{"compound": "B1 F5 Mn1", "space_group": "No. 15", "method": "r2SCAN+U", "energy above the convex hull [meV/atom]": 15, "mass per unit volume [g/cc]": 2.91}
{"compound": "Ca1 F5 Ni1", "space_group": "No. 15", "method": "r2SCAN+U", "energy above the convex hull [meV/atom]": 0.0, "mass per unit volume [g/cc]": 3.37}